compound, space group, theory, result
Pd3Cu13 intermetallic, #123, r²SCAN, K_0 167 GPa
TmNiGe (thulium nickel germanide), #62, r²SCAN, theoretical density 9.86 g/cm³; decomposition energy (negative if stable) -50 meV per atom; Fermi-level density of states 0.49 per eV per atom